DFT results

1. one P atom on free-standing monolayer h-BN with a six-atom hole (one ring), at its landing spot on the sheet: RPBE-D3(0) on r2SCAN+rVV10 geometries net spin moment 1 μB
2. monoclinic zirconia, zirconium self-interstitial (Zrᵢ), net spin moment: 0 μB for charge +2, 1 μB for charge +1: DD-r2SCAN + one-dimensional multiphonon theory with HSE06 coupling (remark: a lower electronic state was found; such values missed their lab check badly, and real capture can be far faster) direct multiphonon capture cross-section at 300 K (electron capture at charge +2) 2.9e-15 cm²
3. RuO₄ on fluorinated bixbyite In₂O₃(111) (3.4 bridging F/nm²), coverage 0.56 × 10¹⁴ cm⁻², molecular state: RPBE-D3//r2SCAN+rVV10 (remark: not checked against measurements) adsorption energy (negative if bound) -0.51 eV
4. Bi_3 supported on β-Si₃N₄ (101̄0) with 4.5 NH₂ per nm² and 4.5 NH per nm², lowest-energy structure found, unreacted with the surface: DFT-PBEsol (remark: the same calculation in r2SCAN+rVV10 missed its lab check) binding energy per atom against isolated adatoms (positive if bound) 1.99 eV, binding energy per atom against free atoms (positive if bound) 2.13 eV
5. wurtzite AlN [P63mc], Os on Al's site, net spin 1 μB at charge +2 and 0 μB at charge +1: hybrid DFT (HSE06) transition level above valence band (+2/+1) 1.36 eV, transition level below conduction band (+2/+1) 4.23 eV
6. 2H-tungsten diselenide, oxygen–chlorine complex (OSe–ClSe), 2H polytype, at the measured lattice, charge 0, Cs symmetry, local vibrational mode: the 3rd highest of 4: hybrid DFT (HSE06) harmonic wavenumber (72-site cell, one k-point) 499 cm-1
7. reaction Ru(CH2CHCHCH2)(PhEt)* → Ru(CH2CHCHCH)(PhEt)* + H* on Ru(10-11), PhEt: ethylbenzene: harmonic transition-state theory on RPBE//rev-vdW-DF2 log10 of the backward rate constant in s⁻¹ (300 °C, per site at unit coverages) 9.6
8. m-hafnium oxide, tungsten–silicon complex (WHf–SiHf), charge 0, spin 1, about C1 symmetry, nucleus: Hf with 7 O at 2.03 to 2.30 Å, 3.32 Å from the atom with the most spin: DD-PBE0 on HSE06 geometries (remark: hardly checked against measurements for such a metal; the isotropic part lacks core polarization) isotropic ¹⁷⁷Hf hyperfine coupling a 10.0 MHz, axial ¹⁷⁷Hf hyperfine coupling b (A∥ = a + 2b) 0.32 MHz